{"formula": "O vacancy occupied by a single H atom in a-InGaZnO4", "case": "charge 0, H coordinated by 2 In (1.81 Å, 1.98 Å), nearest-neighbour O of H at 2.94 Å", "xc": "r2SCAN meta-GGA", "remark": "a learned potential made the glass", "Bader atomic charge of H [e]": -0.38}
{"formula": "Pd (palladium)", "sg": "Fm-3m", "case": "H(i) defect, energetically preferred site when zero-point energy is neglected, H in 4-fold Pd coordination", "xc": "r2SCAN meta-GGA", "remark": "run without spin, though r2SCAN would give the crystal moments", "q_Bader(H) [e]": -0.06, "V_Bader(H) [Å^3]": 2.4}